Task: estimate the DFT (r2SCAN) result for EuAg3MgIr3(SO4)8 in C2/m (remark: the magnetic order is undecided).
Answer: total magnetic moment per atom 0.1 μB per atom

Task: estimate the hybrid DFT (HSE06) result for W9TeO30 in P21.
Answer: total magnetic moment per atom 0.0 μB per atom

Task: estimate the DFT (r2SCAN) result for Ta6Au7C4 in No. 160.
Answer: shear modulus G 82 GPa and modulus of elasticity in tension 216 GPa

Task: estimate the DFT (r2SCAN) result for a (211)-oriented pyrochlore yttrium digermanate surface.
Answer: IP 6.0 eV